{"formula": "cubic K4SnS4", "sg": "P-43m", "xc": "GGA-PBEsol", "volume [Å³/atom]": 29.8}
{"formula": "La2BiSb3", "sg": "Aem2", "case": "-1% biaxial strain in the (001) plane", "xc": "GGA-PBEsol", "mean in-plane stress, positive in tension [GPa]": -1.169}
{"formula": "orthorhombic FeNbO2Se2", "sg": "Cmmm", "xc": "GGA-PBEsol", "remark": "not the ground state", "density of states within about 0.2 eV of the Fermi level [states/eV per atom]": 0.700, "spin polarisation near the Fermi level [%]": -25.32, "largest spin moment on one atom [μB]": 2.965}
{"formula": "trigonal Ti2InS3", "sg": "P-3m1", "xc": "PET-OMat-S (machine-learned potential)", "remark": "without LO-TO splitting", "highest zone-center phonon [cm-1]": 359}
{"formula": "GaBAsSb", "sg": "R3m", "case": "on the lattice of InBAsSb", "xc": "GGA-PBE", "lowest optical phonon at the zone centre (negative if imaginary) [cm⁻¹]": 75.38}
{"formula": "orthorhombic ZrTi2VSi4", "sg": "Pmm2", "case": "using the TaTi2VSi4 cell parameters", "xc": "LDA", "remark": "doubtful: the k-mesh, or the interpolation on it, may be too coarse", "density of states within about 0.2 eV of the Fermi level [states/eV per atom]": 0.618}
{"formula": "tetragonal RbCuMnN2", "sg": "P-4m2", "case": "6 GPa", "xc": "LDA", "magnetic moment [μB/atom]": 0.47}
{"formula": "cubic LiMn2S4", "sg": "Fd-3m", "case": "under uniaxial strain of -0.75% in the [110] direction", "xc": "GGA-PBE", "remark": "doubtful", "density of states within about 0.4 eV of the Fermi level [states/eV per atom]": 0.486, "spin polarisation near the Fermi level [%]": -67.44}